According to DD-PBE0 on r2SCAN geometries, interstitial Mo in amorphous In₂O₃ (in the 0 charge state, mean over the most stable site of each cell) (remark: not checked against measurements; a learned potential made the glass; charge or spin leaves the guest in some cells; an electronic state is unsure) has a solution energy (against a free Mo atom) of -5.23 eV.